Computed values

Within HSE06, Ba2Fe2Rh2As3P (C2, monoclinic) is found to have a calculated electronic band gap of 0.00 eV.
nickel monoaluminide (Cmcm, orthorhombic) was studied in r²SCAN, where its DOS within ~0.2 eV of EF equals 0.403 states/eV per atom and its mean Fermi velocity ⟨vF⟩ equals 6.341 10⁵ m/s.